Computed values

the reaction CCCC* → CCC* + C* on Si-terminated MnP-type RhSi(011) (axes b < a < c) | rev-vdW-DF2 (remark: this method missed its lab check) | activation barrier from the adsorbed reactant: 2.09 eV
the reaction HCO* → CH* + O* on Al/Ir-terminated IrAl(110) | r2SCAN+rVV10//rev-vdW-DF2 (remark: the same calculation in rev-vdW-DF2 missed its lab check) | activation barrier from the adsorbed reactant: 1.10 eV